When SrCuZn2Ga (Imm2) is calculated with DFT-r2SCAN, the formation enthalpy is -0.26 eV atom⁻¹.

When Al4Sb3P (Imma) is calculated with DFT-PBEsol, the formation enthalpy is -0.12 eV atom⁻¹.

We ran DFT-PBEsol on ScHfTi6 (Amm2) and found that its formation enthalpy is 0.04 eV atom⁻¹.

We ran DFT-HSE06 on HfTaGaC (P-3m1) (remark: doubtful: it includes the strain energy of another functional's geometry) and found that its formation enthalpy is -0.75 eV atom⁻¹.

We ran DFT-HSE06 on Fr3KBrCl3 (Amm2) and found that its formation enthalpy is -1.96 eV atom⁻¹.

When TiMo3N4 (P63/mmc) is calculated with r2SCAN+D3(BJ), the formation enthalpy is -0.87 eV atom⁻¹.

We ran r2SCAN+SOC on Hf2WSi2 (P4/mbm) and found that its formation enthalpy is -0.75 eV atom⁻¹.

We ran MACE-MPA-0 (machine-learned potential) on Sr2CuO2ClBr (I4mm) and found that its formation enthalpy is -2.15 eV atom⁻¹.

We ran DFT-HSE06 on LaTiPt2Zn (I-4m2) (remark: doubtful: it includes the strain energy of another functional's geometry) and found that its formation enthalpy is -0.94 eV atom⁻¹.

When RuCo3Cu (R3m) is calculated with PET-OMat-S (machine-learned potential), the formation enthalpy is 0.15 eV atom⁻¹.

When MnCuSn2S6 (Pm) is calculated with rev-vdW-DF2, the formation enthalpy is -0.39 eV atom⁻¹.

We ran BEEF-vdW on BaPdTe (I41md) (remark: doubtful: it includes the strain energy of another functional's geometry) and found that its formation enthalpy is -1.21 eV atom⁻¹.

We ran DFT-r2SCAN on Mg4La2PtAg (Amm2) and found that its formation enthalpy is -0.49 eV atom⁻¹.

When Ni3Bi2Te2 (C2/m) is calculated with PET-OMat-S (machine-learned potential), the formation enthalpy is -0.13 eV atom⁻¹.

We ran r2SCAN+D3(BJ)-ATM on an atomically thin sheet of Sn2GeS2Se4 (C2/m) (layer count 1) and found that its formation enthalpy is -0.32 eV atom⁻¹.

When Hf4SnS3Se7 (P3m1) is calculated with HSE06+D3(BJ), the formation enthalpy is -1.39 eV atom⁻¹.

We ran r2SCAN+D3(BJ)-ATM on Bi2Si3O9 (P63/m) and found that its formation enthalpy is -2.47 eV atom⁻¹.

We ran vdW-DF-cx on CsRbPdSe2 (Imm2) (remark: doubtful: it includes the strain energy of another functional's geometry) and found that its formation enthalpy is -0.91 eV atom⁻¹.

When InGa2AsSb2 (Imm2) is calculated with r2SCAN+D4, the formation enthalpy is -0.27 eV atom⁻¹.

We ran DFT (LDA) on Ni2AuIn4 (R-3m) (remark: doubtful: it includes the strain energy of another functional's geometry) and found that its formation enthalpy is -0.08 eV atom⁻¹.

We ran r2SCAN+D3(BJ)-ATM on Zn3Ta2O8 (C2/c) (remark: doubtful: it includes the strain energy of another functional's geometry) and found that its formation enthalpy is -2.44 eV atom⁻¹.

When Y6MgZn3Ga2 (Cm) is calculated with SevenNet-l3i5 (machine-learned potential), the formation enthalpy is -0.43 eV atom⁻¹.

We ran MACE-MPA-0 (machine-learned potential) on Al2NP (R3m) and found that its formation enthalpy is -0.78 eV atom⁻¹.

When Zr3RhGa5 (P-62m) is calculated with PET-OMat-S (machine-learned potential), the formation enthalpy is -0.66 eV atom⁻¹.